Crystal  Symmetry  System  Theory  Calculated VBM–CBM gap [eV]  observed
monoclinic ZrCl₄  P2/c  [100] axis strained uniaxially by -2.4%  HSE06@PBE  5.2  -
WSe2  -  sheet  DFT-HSE06  2.2  -
monoclinic CdPbS₂  Cm  at 0.5 GPa  B3PW91  0.7  -
rhombohedral NbTaLi₂O₆  R3  -1% (0001) biaxial strain  GLLB-SC  6.0  -
wurtzite ZnS  -  [1-100] axis strained uniaxially by -3%  DFT-PBE  2.0  unstrained ZnS (2H, P63mc): band gap = 3.91 eV (2 K, gap at Gamma)
hexagonal NbSSe  P-6m2  P-6m2 ordered phase, 30% dissimilar pairs  DFT-r2SCAN  0.0  -
PbCO3  Pnma  -  DFT-PBEsol  3.0  band gap = 4.4 eV
trigonal Nb₂Ti₃HfN₆  P3m1  at 2 GPa  DFT-r2SCAN  0.0  -